Calculated properties

r2SCAN meta-GGA predicts that Tl_Pb in PX-phase PbTiO3 has a full width at half height of the defect luminescence band at room temperature of 0.68 eV and a HR factor of the defect of 23.2.
the study of a defect (r2SCAN, along one configuration coordinate) predicts that P on S's site in Cu2ZnSiS4 (Pnma) has a full width at half height of the defect luminescence band at room temperature of 0.20 eV.
r2SCAN meta-GGA predicts that Te_I in Sr8PN3I4 (R-3m) has a full width at half height of the defect luminescence band at room temperature of 0.40 eV and a HR factor of the defect of 18.7.